DFT results

## tetragonal MoWTa(110) (space group I4mm, #107), 11.2 Å slab
MACE-MPA-0 (machine-learned potential) results
surface energy: 2.96 J/m²

## hexagonal ZnCo(11-20) (space group P-6m2, #187), 7.7 Å slab
DFT (PBEsol) results
surface energy: 1.75 J/m²

## trigonal Hg2SSe(11-20) (space group P3m1, #156), 4.3 Å slab
SevenNet-l3i5 (machine-learned potential) results
surface energy: 0.06 J/m²

## orthorhombic Mo2WSi6(001) (space group C222, #21), 6.6 Å slab
PET-MAD-S 1.6 (machine-learned potential) results
surface energy: 1.91 J/m²

## LiPdGa2 (space group Fm-3m), (110) surface, 8.8 Å film
MACE-MPA-0 (machine-learned potential) results
surface energy: 0.66 J/m²

## stishovite (SiO2) (space group P42/mnm, #136), (100) surface, 8.5 Å slab
DFT (PBE) results
surface energy: 0.95 J/m²
expt.: SiO2 (phase not stated): mean surface energy = 0.3 J/m²

## trigonal Mo2Fe(11-20) (space group P-3m1, #164), 10.9 Å slab
DFT (PBEsol) results
surface energy: 2.84 J/m²

## monoclinic GeSiO4(010) (space group P21/c, #14), 8.7 Å slab
DFT (PBE) results
surface energy: 0.81 J/m²

## ilmenite SnMgO3(11-20), 5.3 Å slab
DFT (PBEsol) results
surface energy: 1.40 J/m²

## matlockite-type BaFCl(100) (space group P4/nmm, #129), 8.9 Å slab
DFT-LDA results
remark: doubtful: it includes the strain energy of another functional's geometry
surface energy: 0.52 J/m²

## theta-TaN (space group P-6m2), (11-20) surface, 4.4 Å film
r2SCAN meta-GGA results
remark: doubtful: it includes the strain energy of another functional's geometry
surface energy: 3.52 J/m²

## tetragonal ZnPtY(110) (space group I4mm, #107), 9.9 Å slab
DFT (PBEsol) results
surface energy: 0.97 J/m²

## hexagonal Cd3Sc(0001) (space group P63/mmc, #194), 9.6 Å slab
rev-vdW-DF2 results
remark: doubtful: it includes the strain energy of another functional's geometry
surface energy: 0.97 J/m²

## trigonal Te(0001), 9.9 Å slab
DFT (PBE) results
surface energy: 0.34 J/m²

## W (space group Im-3m), (111) surface, 6.4 Å film
PW91 results
remark: doubtful: it includes the strain energy of another functional's geometry
surface energy: 3.60 J/m²
expt.: W (Im-3m): mean surface energy = 2.9 J/m²

## rhombohedral KCsBr2(11-20) (space group R-3m, #166), 9.9 Å slab
DFT (PBE) results
surface energy: 0.17 J/m²